{"formula": "Br1 Fe1 Na1 O6", "sg": "P312", "case": "using the NaFeO₆I cell parameters", "xc": "hybrid DFT (HSE06)", "net spin moment [Bohr magnetons per atom]": 0.2}